Simulation summary

At the SevenNet-0 (machine-learned potential) level, Sc6SiTe5 in C2/m, No. 12 shows a formation energy of -1.2 eV/atom.